DFT results

Ru(0001) slab with an ordered (2×2) overlayer of O adatoms in threefold hcp positions (¼ monolayer), surface Ru atom (bonded to 9 Ru, and to 2 C of the adsorbate; 1.1 Å below the adsorbate-free surface's top heavy atom; one of 2 alike) beside intact adsorbed benzaldehyde, adsorbed at a surface density of 0.99 × 10¹⁴ per cm² by r2SCAN ΔSCF on r2SCAN+rVV10 geometries (remark: its lab check passed, but had no case like this; a bond of the surface opens) → Ru 3d5/2 binding energy (referenced to the Fermi level, calibrated to one measured line) 279.56 eV, EB(Ru 3d5/2) − EB(substrate Ru 3d5/2) -0.44 eV, initial-state component of the Ru 3d5/2 binding energy shift with respect to the substrate line -0.41 eV, relaxation contribution to the Ru 3d5/2 chemical shift with respect to the substrate peak -0.03 eV